Q: What does r²SCAN+rVV10 give for TiSiTe6 in C2/m?
A: The calculated energy gap is 0.4 eV.

Task: estimate the r2SCAN result for YCuIn4 in Cmcm.
Answer: V/N 23 Å³/atom